Q: What does LC-ωPBE-D3(BJ)/SMD//B3LYP-D4 give for the wet-etch scission of the Si-N bond in the silicon oxynitride cluster Si(OSiH₃)₃-NHSiH₃ by HF plus H₃PO₄ (microsolvated by 3 additional H2O, c(preassociated etchant) = 1 mol/L, associative path) (remark: this method missed its lab check)?
A: The Gibbs energy of the reactant complex relative to the separated reactants (25 °C) is 22.2 kJ/mol, the Gibbs energy of the first transition state relative to the separated reactants (Si-F forms and 2 H transfers, 25 °C) is 53.0 kJ/mol, the Gibbs energy of the intermediate relative to the separated reactants (adduct, 25 °C) is 3.6 kJ/mol, the Gibbs energy of the second transition state relative to the separated reactants (Si-N breaks, 25 °C) is 19.4 kJ/mol and the Gibbs energy of the product complex relative to the separated reactants (25 °C) is -28.1 kJ/mol.

Task: estimate the rev-vdW-DF2//r2SCAN+rVV10 result for the reaction H(g) → H(surface) on H-covered ZrN(100) at a coverage of 14.3 H atoms/nm², starting from the clean surface (A = 0.84 nm² per surface cell) (remark: not checked against measurements; a rebuilt layer, which a real surface needn't reach).
Answer: mean reaction energy (from zero up to this coverage) -2.46 eV

Task: estimate the rev-vdW-DF2 result for the reaction Hf(NH₂)F₂* + H* → Hf(NH₂)F* + HF* on the Hf/N-terminated HfN(100) surface (remark: this method missed its lab check; freeing the products takes more than this barrier; only an estimate, as no saddle converged; a reactant or product has no intact minimum).
Answer: activation barrier from the separately adsorbed reactants 2.54 eV

Task: estimate the HSE06 (partly with r2SCAN force constants) + T-matrix result for the Pb_Zn defect in zinc oxide (ZnO) (neutral charge state) (remark: not checked against measurements).
Answer: lowest resonant phonon-scattering frequency (sharp or broad, from the scattering phase shifts) 1.4 THz